Computed values

## K/BP(110) metal-semiconductor junction
r2SCAN with HSE06 band edges results
remark: this method failed a lab check: a barrier's change between two contacts on one III–V crystal; this method failed a lab check: a barrier's change between two nitrides or other such compounds on Si or Ge
electron barrier: 1.14 eV
hole barrier: 0.81 eV

## monolayer MoSSe (S side down) on Al(111)
r2SCAN+rVV10 with HSE06 band edges results
remark: this method failed a lab check: a barrier's change between two contacts, against spectra
electron barrier: 0.288 eV
hole barrier: 1.659 eV